Within AK13, Ag3SF (R3) is found to have a hole effective mass (harmonic mean over directions) of 1.334 m_e.

Be4Cd2S5Se (R3m) was studied in LDA+U, where its hole effective mass (harmonic mean over directions) equals 0.697 m_e.

Cl6MnNaSc (P312) was studied in PBEsol (remark: doubtful), where its hole effective mass (harmonic mean over directions) equals 3.140 m_e.

Within PBEsol, Ba2O6SmZr (C2/m) (remark: doubtful: the gap is so narrow that the bands may be inverted) is found to have a hole effective mass (harmonic mean over directions) of 5.528 m_e.

Cs2AcLaS4 (P2/m) was studied in PBEsol (remark: doubtful), where its hole effective mass (harmonic mean over directions) equals 1.722 m_e.

Within mTASK, As8Mg3Si4Zn (P1) is found to have a hole effective mass (harmonic mean over directions) of 0.373 m_e.

Within PBEsol, AuBa2LaO6 (Fm-3m) (remark: doubtful) is found to have a hole effective mass (harmonic mean over directions) of 2.274 m_e.

AsGa3PSb (Imm2) was studied in r²SCAN, where its hole effective mass (harmonic mean over directions) equals 0.122 m_e.